DFT results

crystal; space group; functional; shear modulus [GPa]; Young's modulus [GPa]; experiment
RuLaSiF; P4/nmm; r2SCAN; 61; 155; -
InSc3O; P63/mmc; r2SCAN; 61; 148; -
Th3GeO4; R-3m; r2SCAN; 78; 199; -
Th2La2O7; R-3m; r2SCAN; 67; 175; -
InTi2Hf; P4/mmm; r2SCAN; 58; 146; -
MgSc3O; P63/mmc; r2SCAN; 63; 151; -
coesite (SiO2); C2/c; r2SCAN; 62; 156; shear modulus = 61.6 GPa (coesite, single crystal, 298 K), Young's modulus = 157.06 GPa (coesite, 298 K, isotropic aggregate average from single-crystal elastic constants)
ZrGe3; Cmcm; r2SCAN; 73; 179; -
ErAl3; Pm-3m; r2SCAN; 73; 171; -
Sn2GeN4; Fd-3m; r2SCAN; 136; 334; -
KYC3; Pmmn; r2SCAN; 17; 47; -
Ni9TiGe2; P4/mmm; r2SCAN; 95; 248; -